ωB97M-V//ωB97X-D3(BJ) run on gas-phase dissociative electron attachment e⁻ + SnCl2(NMe2) → SnCl2 + NMe2⁻ (remark: not checked against measurements) finished: thermodynamic threshold (T = 0 K) = 0.56 eV
HSE06 + transition-state theory with r²SCAN prefactors run on interstitial H in amorphous In-Zn oxide (In:Zn = 1:3), mean over sites (remark: a learned potential made the glass; not checked against measurements; in r2SCAN it would probably ionise first at some sites; a larger cell would probably lower r2SCAN's barrier at some sites) finished: common logarithm of the jump frequency in s⁻¹ for the lowest-barrier H migration step among metal cations, charge state -1, at 100 °C = 3.7, common logarithm of the jump frequency in s⁻¹ for the lowest-barrier H migration step among metal cations, charge state -1, at 250 °C = 6.4, common logarithm of the jump frequency in s⁻¹ for the lowest-barrier H migration step among metal cations, charge state -1, at 400 °C = 7.8